Computed values

Within ωB97X, Ti substituting for Bi (TiBi) in BiBr$_6$CsLi$_2$ (space group R$\bar{3}$, #148) (1 in every 4 substituted) is found to have a theoretical HOMO-LUMO gap of 8.300 eV, a total spin magnetic moment of the cell of 1 Bohr magnetons and a highest spin magnetic moment among all atomic sites of 0.905 Bohr magnetons.

Bi substituting for Se (BiSe) in AgNbO$_7$Se$_2$ (space group Cmcm, #63) (1 in every 8 substituted) was studied in DD-RSH-CAM, where its theoretical HOMO-LUMO gap equals 2.084 eV, its total spin magnetic moment of the cell equals 1 Bohr magnetons and its highest spin magnetic moment among all atomic sites equals 0.478 Bohr magnetons.

Ag substituting for Sn in ilmenite-type ZnSnO3 (space group R-3) (1 in 8) was studied in HSE06, where its theoretical HOMO-LUMO gap equals 0.000 eV, its total spin magnetic moment of the cell equals 1 Bohr magnetons and its highest spin magnetic moment among all atomic sites equals 0.441 Bohr magnetons.

Within HSE06, Pb substituting for Ag (PbAg) in Ag$_2$GeMgS$_4$ (space group Pmn2$_1$, #31) (6.25% Pb substitution) is found to have a theoretical HOMO-LUMO gap of 0.000 eV.